Within HSE06 hybrid DFT, the (010) surface of WInO4 in Cmmm (10.5 Å film) is found to have a work function of 4.16 eV.

The (010) face of NiPt5Ge3 in #38 (11.5 Å thick film) was studied in r2SCAN+rVV10, where its work function equals 5.14 eV.

Within r2SCAN meta-GGA, the (100) face of Ga2Zn2Y in #129 (8.1 Å thick film) is found to have a work function of 4.20 eV.

Within N12, the (100) face of ZnCo2Y2 in #71 (4.0 Å thick film) is found to have a work function of 2.75 eV.